Calculated properties

| crystal | space group | theory | mean separation ⟨d⟩ between tin and its 2 closest neighbors [Å] |
|---|---|---|---|
| CGe2Si2Sn | P1, #1 | DFT-r2SCAN | 2.450 |
| CGe2Si2Sn3 | Amm2, #38 | DFT-r2SCAN | 2.542 |